When a regular Si atom (as a self-trapping site) near the interface of HfO2/nitrided SiO2 on Si(001) (1.1 Å into the amorphous SiO2 from interface 3, the second interface of SiO2 with HfO2, at a site bonded to 2 N + 2 O, Fermi level at the VBM of Si) is calculated with DFT-HSE06 (remark: one site in one model; not checked against measurements), the formation energy relative to the as-built neutral site at charge 0 is 0.00 eV.
When a regular Hf atom (as a self-trapping site) near the interface of amorphous HfO2 on amorphous SiO2 (0.9 Å into the amorphous HfO2 from interface 2, at a site bonded to 5 O, Fermi level at the VBM of amorphous HfO2) is calculated with HISS (remark: one site in one model; not checked against measurements), the formation energy relative to the as-built neutral site at charge 0 is 0.00 eV.
We ran DFT-r2SCAN on a regular Si atom (as a self-trapping site) near the interface of SiO2 on Si(001) (model 2) (4.9 Å into the amorphous SiO2 from interface 2, at a site bonded to 4 O, Fermi level at the VBM of Si) (remark: one site in one model; not checked against measurements) and found that its formation energy relative to the as-built neutral site at charge 0 is 0.00 eV.
When a regular Si atom (as a self-trapping site) near the interface of HfO2/SiO2 on Si0.75Ge0.25(001) strained to Si (0.2 Å into the amorphous HfO2 from interface 2, the first interface of SiO2 with HfO2, at a site bonded to 4 O, Fermi level at the VBM of Si0.75Ge0.25) is calculated with HISS (remark: one site in one model; not checked against measurements), the formation energy relative to the as-built neutral site at charge 0 is 0.00 eV.